With PET-OMat-S (machine-learned potential), we obtain for Ru<sub>6</sub>Ag<sub>6</sub>CuNi<sub>3</sub> (Fmm2) (+4.5% shear strain between [001] and [100]) an elastic strain energy of 3.800 meV/atom and a shear component of the stress tensor of 1.855 GPa. Calculations on MgHgGe<sub>2</sub>P<sub>4</sub> (I-4) (-1.2% uniaxial strain along [001]) with hybrid DFT (HSE06) yield a strong-absorption onset (α = 10 μm⁻¹) of 2.687 eV, an optical reflectivity at a wavelength of 589 nm of 31.33 %, a refractive index at 589 nm of 3.538, an optical extinction coefficient at a wavelength of 589 nm of 0.120, a refractive index at 193 nm of 2.027 and an optical extinction coefficient at a wavelength of 193 nm of 2.531. Calculations on Ta<sub>3</sub>W<sub>13</sub> (Amm2) (-2% uniaxial strain along [010]) with DFT (PBEsol) yield a V/N of 15.9 Å³/atom. Calculations on Ta<sub>2</sub>Sn<sub>3</sub>S<sub>10</sub> (P-3m1) with HSE06+D3(BJ) yield a density of states within about 0.4 eV of the Fermi energy of 0.189 states/eV per atom. Calculations on La<sub>4</sub>Ir<sub>3</sub>Zn (Pmm2) with vdW-DF-cx (remark: doubtful: it includes the strain energy of another functional's geometry) yield a heat of formation of -0.54 eV atom⁻¹. Calculations on Co<sub>2</sub>Cu<sub>5</sub> (R-3m) with PET-OMat-S (machine-learned potential) yield a V/N of 11.5 Å³/atom. With hybrid DFT (HSE06), we obtain for TaTiMoPd (P4mm) (+4.5% shear strain between [100] and [001]) a density of states within about 0.2 eV of the Fermi energy of 0.476 states/eV per atom and a ⟨v<sub>F</sub>⟩ of 4.949 10⁵ m/s. With PET-OMat-S (machine-learned potential), we obtain for Mo2Rh3Co3 (Amm2) (remark: without LO-TO splitting) a highest-frequency Γ mode without LO–TO splitting of 265 cm-1. With DFT-LDA, we obtain for Cr3Si-type Ti<sub>3</sub>Pt (remark: doubtful: it includes the strain energy of another functional's geometry) a heat of formation of -0.66 eV atom⁻¹. Calculations on C<sub>17</sub>H<sub>15</sub>NO<sub>4</sub> (P1) with HSE06+D3 yield a computed energy gap of 3.63 eV. Calculations on Ag3PO4 (P-43n) (-0.8% uniaxial strain along [001]) with DFT (r2SCAN) yield a computed minimum direct band gap of 0.679 eV. With DFT (r2SCAN), we obtain for LaIrSi (P2<sub>1</sub>3) (at 2 GPa) a density of states within about 0.4 eV of the Fermi energy of 0.351 states/eV per atom. With r2SCAN+D3(BJ), we obtain for CO2 (P42/mnm) (started as P41212) a heat of formation of -1.40 eV atom⁻¹. With TM, we obtain for VRuMn2 (P4/mmm) (remark: not the ground state) a net magnetic moment μ of 0.96 μB/atom. With GFN1-xTB (tight binding), we obtain for Si2C3 (Imma) a density of states within about 0.2 eV of the Fermi energy of 0.198 states/eV per atom. With HSE12s, we obtain for AuCd<sub>4</sub> (I4/mmm) (remark: doubtful: it relaxed to a cell whose proportions differ from the given one's by over 8%) a V/N of 21.1 Å³/atom.